Calculated properties

Hf₂ScSb (Cmcm), temperature: 1800 by PET-MAD, by classical dynamics => mean αL (300–1800 K) from uMLIP molecular dynamics 9.9 ppm/°C